| Formula | Symmetry | Theory | DMC correction to the cohesive energy [eV atom⁻¹] |
|---|---|---|---|
| CsTe2S4 | P1 | diffusion Monte Carlo on cohesion (with LDA's fixed nodes, against r2SCAN) | -0.08 |
| rock salt LiH | - | diffusion Monte Carlo on cohesion (with LDA's fixed nodes, against r2SCAN) | 0.04 |
| lithium strontium phosphide Li4SrP2 | R-3m | diffusion Monte Carlo on cohesion (with LDA's fixed nodes, against r2SCAN) | -0.02 |
| Be4Te3Se | P-4m2 | diffusion Monte Carlo on cohesion (with LDA's fixed nodes, against r2SCAN+rVV10) | -0.23 |
| Ba2(BO3)Br | P-3m1 | diffusion Monte Carlo on cohesion (with LDA's fixed nodes, against r2SCAN) | -0.03 |
| LiBaP | P63/mmc | diffusion Monte Carlo on cohesion (with LDA's fixed nodes, against r2SCAN) | -0.02 |
| NaSrBr3 | R-3 | diffusion Monte Carlo on cohesion (with LDA's fixed nodes, against r2SCAN) | 0.07 |
| sodium magnesium antimonide NaMgSb | P4/nmm | diffusion Monte Carlo on cohesion (with LDA's fixed nodes, against r2SCAN) | -0.07 |